Computed values

- monoclinic BF9Ge3 (space group P2_1/c): r2SCAN+rVV10 ΔEf -2.48 eV per atom
- orthorhombic CaCuS3Y (space group Cmcm): r2SCAN ΔEf -1.90 eV per atom
- cubic FeGaIrTi (space group F-43m): r2SCAN ΔEf -0.60 eV per atom
- monoclinic Ce2N6ReTa (space group P2_1/c): r2SCAN ΔEf -1.23 eV per atom
- tetragonal Ge3Ni12Zn (space group P4/mmm): r2SCAN ΔEf -0.21 eV per atom
- C32H36Br2N4 (space group P-1): r2SCAN+rVV10 ΔEf -0.06 eV per atom
- tetragonal SiSnTe2Zr2 (space group P-4m2): r2SCAN ΔEf -0.80 eV per atom
- Pr2MgPtO6 (space group P21/c): r2SCAN ΔEf -2.69 eV per atom
- Ba2CdBr6 (space group P21/c): r2SCAN+rVV10 ΔEf -2.04 eV per atom
- tetragonal HfPdSc2 (space group P4/mmm): r2SCAN ΔEf -0.40 eV per atom
- CsNbSe3 (space group Cmc21): r2SCAN+rVV10 ΔEf -1.17 eV per atom
- tetragonal CuRhTi2 (space group I4/mmm): r2SCAN ΔEf -0.43 eV per atom